First-principles data

1. bare monoclinic-phase HfO2 (001) substrate, surface Hf atom (bonded to 4 O, and to O of the adsorbate; 0.8 Å below the adsorbate-free surface's top heavy atom) beside reacted iPrOH (split into C3H7O (on Hf) and H (on O)), coverage 0.95 × 10¹⁴ cm⁻²: HSE06 ΔSCF on r2SCAN+rVV10 geometries (remark: its lab check passed, but had no case like this; the surface is metastable, as it has a lower form; its calibration, in a metal, may not carry over; other products may be lower; less sure for a transition metal in a compound) Hf 4f7/2 core-level binding energy (CLBE, from the surface's pre-adsorption vacuum level, aligned to one measured peak) 21.75 eV